Calculated properties

SevenNet-l3i5 (machine-learned potential) gives tetragonal RhCoAl<sub>2</sub> (space group P4/mmm) a bulk modulus of 195 GPa.
GGA-PBEsol gives rhombohedral ZnSiN<sub>2</sub> (space group R3m) a bulk modulus of 186 GPa.